## adsorbate-free Ag(111) surface, ordered monolayer of the sulfonic acid C12H26O3S (R-SO3H → RSO3* + ½ H2, R = dodecyl), 4.63 molecules/nm², 1 per cell
r2SCAN+rVV10 on rev-vdW-DF2 geometries results
remark: this kind of calculation missed its lab check; such changes were mostly too negative
work-function modification Δϕ due to the coating: -1.05 eV

## adsorbate-free Ta(110) surface, ordered monolayer of the alcohol C18H38O (R-OH → RO* + ½ H2, R = octadecyl), 4.35 molecules/nm², 1 per cell
rev-vdW-DF2 results
remark: this kind of calculation missed its lab check; such changes were mostly too negative
work-function modification Δϕ due to the coating: -2.39 eV

## α-Al₂O₃ (surface orientation (11̄02), no adsorbates), ordered monolayer of the phosphonic acid C10H6F17O3P (R-PO(OH)2 → RPO3H* + H*, R = 1H,1H,2H,2H-perfluorodecyl, H* on a surface anion), 2.05 molecules/nm², 1 per cell
optB88-vdW on rev-vdW-DF2 geometries results
remark: this kind of calculation missed its lab check; such changes were mostly too negative
surface-dipole contribution to the work function change on coating (vacuum-level step, no band bending): 0.61 eV

## hydroxylated rutile SnO2(110), with 4.7 terminal OH and 4.7 bridging OH per nm², ordered monolayer of the aminosilane C16H37NSi (O-H* + R-SiMe2(NMe2) → O-SiMe2R* + HNMe2, R = dodecyl), 2.33 molecules/nm², 1 per cell
optB88-vdW on rev-vdW-DF2 geometries results
remark: this kind of calculation missed its lab check; sensitive to the slab's thickness; such changes were mostly too negative
surface-dipole contribution to the work function change on coating (vacuum-level step, no band bending): -0.16 eV

## clean monoclinic ZrO₂(001), ordered monolayer of the phosphonic acid C4H11O3P (R-PO(OH)2 → RPO3H* + H*, R = butyl, H* on a surface anion), 3.73 molecules/nm², 1 per cell
BEEF-vdW on rev-vdW-DF2 geometries results
remark: this kind of calculation missed its lab check; such changes were mostly too negative; the surface may rebuild to a lower form
surface-dipole contribution to the work function change on coating (vacuum-level step, no band bending): -1.20 eV

## adsorbate-free Pt(111) surface, ordered monolayer of the carboxylic acid C13H26O2 (R-COOH → RCOO* + ½ H2, R = dodecyl), 5 molecules/nm², 1 per cell
rev-vdW-DF2 results
remark: this kind of calculation missed its lab check; such changes were mostly too negative
work-function modification Δϕ due to the coating: -2.20 eV

## clean GaN(101̄0), ordered monolayer of the thiol C12H10S (R-SH → RS* + H*, R = biphenyl-4-yl, H* on a surface anion), 2.43 molecules/nm², 2 per cell
r2SCAN+rVV10 on rev-vdW-DF2 geometries results
remark: this kind of calculation missed its lab check; such changes were mostly too negative
surface-dipole contribution to the work function change on coating (vacuum-level step, no band bending): -0.73 eV

## adsorbate-free Ru(0001) surface, ordered monolayer of the carboxylic acid C12H22O2 (R-COOH → RCOO* + ½ H2, R = undec-10-enyl), 4.54 molecules/nm², 2 per cell
optB88-vdW on rev-vdW-DF2 geometries results
remark: this kind of calculation missed its lab check; such changes were mostly too negative; noisy by about 0.05 eV
work-function modification Δϕ due to the coating: -1.39 eV

## uncoated hexagonal La₂O₃ (0001), ordered monolayer of the amine C10H6F17N (R-NH2 → RNH2*, R = 1H,1H,2H,2H-perfluorodecyl), 3.74 molecules/nm², 2 per cell
optB88-vdW on rev-vdW-DF2 geometries results
remark: this kind of calculation missed its lab check; such changes were mostly too negative
surface-dipole contribution to the work function change on coating (vacuum-level step, no band bending): -0.36 eV

## H/Si(111) (1 ML, on-top sites), ordered monolayer of the alkene C8H3F5 (Si-H* + R-CH=CH2 → Si-CH2CH2R*, R = pentafluorophenyl), 3.13 molecules/nm², 2 per cell
optB88-vdW on rev-vdW-DF2 geometries results
remark: this kind of calculation missed its lab check; such changes were mostly too negative
surface-dipole contribution to the work function change on coating (vacuum-level step, no band bending): 0.92 eV

## clean TiN(100), ordered monolayer of the phosphonic acid C6H2F5O3P (R-PO(OH)2 → RPO3H* + ½ H2, R = pentafluorophenyl), 3.2 molecules/nm², 2 per cell
optB88-vdW on rev-vdW-DF2 geometries results
remark: this kind of calculation missed its lab check; such changes were mostly too negative; noisy by about 0.05 eV
work-function modification Δϕ due to the coating: 1.64 eV

## bare Nb(110), ordered monolayer of the thiol C12H26S (R-SH → RS* + ½ H2, R = dodecyl), 3.72 molecules per nm², 2 per cell
r2SCAN+rVV10 on rev-vdW-DF2 geometries results
remark: this kind of calculation missed its lab check; such changes were mostly too negative
work-function modification Δϕ due to the coating: -2.03 eV

## adsorbate-free Au(111) surface, ordered monolayer of the alcohol C10H5F17O (R-OH → RO* + ½ H2, R = 1H,1H,2H,2H-perfluorodecyl), 2.29 molecules/nm², 1 per cell
rev-vdW-DF2 results
remark: this kind of calculation missed its lab check; such changes were mostly too negative; without the herringbone reconstruction
work-function modification Δϕ due to the coating: 0.38 eV

## clean RuAl(110), ordered monolayer of the thiol C11H25NS (R-SH → RS* + ½ H2, R = 11-aminoundecyl), 3.19 molecules/nm², 2 per cell
rev-vdW-DF2 results
remark: this kind of calculation missed its lab check; r2SCAN+rVV10's magnetism here may be an artefact; such changes were mostly too negative
work-function modification Δϕ due to the coating: -1.00 eV

## bare rutile GeO2(110), ordered monolayer of the phosphonic acid C6H7O3P (R-PO(OH)2 → RPO3H* + H*, R = phenyl, H* on a surface anion), 4.2 molecules per nm², 3 per cell
r2SCAN+rVV10 on rev-vdW-DF2 geometries results
remark: this kind of calculation missed its lab check; sensitive to the slab's thickness; such changes were mostly too negative; not every molecule is bonded to the surface; protons moved, so the layer isn't quite the equation's product
surface-dipole contribution to the work function change on coating (vacuum-level step, no band bending): -3.11 eV

## bare Pd(111), ordered monolayer of the carboxylic acid C11H5F17O2 (R-COOH → RCOO* + ½ H2, R = 1H,1H,2H,2H-perfluorodecyl), 3.81 molecules per nm², 1 per cell
optB88-vdW on rev-vdW-DF2 geometries results
remark: this kind of calculation missed its lab check; r2SCAN+rVV10's magnetism here may be an artefact; such changes were mostly too negative; noisy by about 0.05 eV
work-function modification Δϕ due to the coating: 0.85 eV

## clean MgO(100), ordered monolayer of the thiol C12H26S (R-SH → RS* + H*, R = dodecyl, H* on a surface anion), 3.79 molecules/nm², 1 per cell
optB88-vdW on rev-vdW-DF2 geometries results
remark: this kind of calculation missed its lab check; such changes were mostly too negative; protons moved, so the layer isn't quite the equation's product
surface-dipole contribution to the work function change on coating (vacuum-level step, no band bending): -1.02 eV

## clean TiC(100), ordered monolayer of the thiol C18H38S (R-SH → RS* + ½ H2, R = octadecyl), 5.36 molecules/nm², 1 per cell
optB88-vdW on rev-vdW-DF2 geometries results
remark: this kind of calculation missed its lab check; such changes were mostly too negative; noisy by about 0.05 eV
work-function modification Δϕ due to the coating: -2.10 eV

## uncovered (101̄0) surface of hexagonal wurtzite-type ZnO, ordered monolayer of the thiol C11H24OS (R-SH → RS* + H*, R = 11-hydroxyundecyl, H* on a surface anion), 2.98 molecules/nm², 1 per cell
optB88-vdW on rev-vdW-DF2 geometries results
remark: this kind of calculation missed its lab check; such changes were mostly too negative
surface-dipole contribution to the work function change on coating (vacuum-level step, no band bending): -1.73 eV

## adsorbate-free Rh(111) surface, ordered monolayer of the sulfonic acid C8H18O3S (R-SO3H → RSO3* + ½ H2, R = octyl), 3.22 molecules/nm², 1 per cell
BEEF-vdW on rev-vdW-DF2 geometries results
remark: this kind of calculation missed its lab check; such changes were mostly too negative
work-function modification Δϕ due to the coating: -2.03 eV

## adsorbate-free Cu(100) surface, ordered monolayer of the carboxylic acid C13H10O2 (R-COOH → RCOO* + ½ H2, R = biphenyl-4-yl), 5.26 molecules/nm², 2 per cell
rev-vdW-DF2 results
remark: this kind of calculation missed its lab check; such changes were mostly too negative
work-function modification Δϕ due to the coating: -1.35 eV

## bare CoSi2(111), ending in a Si-Co-Si trilayer, ordered monolayer of the amine C18H39N (R-NH2 → RNH2*, R = octadecyl), 5.47 molecules/nm², 2 per cell
BEEF-vdW on rev-vdW-DF2 geometries results
remark: this kind of calculation missed its lab check; such changes were mostly too negative; not every molecule is bonded to the surface
work-function modification Δϕ due to the coating: -2.91 eV

## uncoated rutile-phase TiO₂(110), ordered monolayer of the carboxylic acid C9H18O2 (R-COOH → RCOO* + H*, R = octyl, H* on a surface anion), 5.23 molecules/nm², 2 per cell
r2SCAN+rVV10 on rev-vdW-DF2 geometries results
remark: this kind of calculation missed its lab check; sensitive to the slab's thickness; such changes were mostly too negative; not every molecule is bonded to the surface; protons moved, so the layer isn't quite the equation's product
surface-dipole contribution to the work function change on coating (vacuum-level step, no band bending): -2.04 eV

## bare Mo(110), ordered monolayer of the carboxylic acid C12H25NO2 (R-COOH → RCOO* + ½ H2, R = 11-aminoundecyl), 3.58 molecules per nm², 1 per cell
r2SCAN+rVV10 on rev-vdW-DF2 geometries results
remark: this kind of calculation missed its lab check; such changes were mostly too negative; a carboxylate has bent over, and binds through its carbon too
work-function modification Δϕ due to the coating: -1.85 eV